First-principles data

- TaZr3Mo3Al [R3]: PET-OMAD-S (machine-learned potential) formation energy -0.05 eV per atom